| compound | space group | method | remark | mixing enthalpy with respect to R-3m Zr₃TiTe₈ and R-3m Sn₃TiTe₈ [meV atom⁻¹] |
|---|---|---|---|---|
| ZrSn2TiTe8 | C2/m | PET-MAD-S 1.6 (machine-learned potential) | doubtful: it includes the strain energy of another functional's geometry | 15.14 |
| TiSnZr₂Te₈ | C2/m, No. 12 | DFT (LDA) | doubtful: it includes the strain energy of another functional's geometry | 33.19 |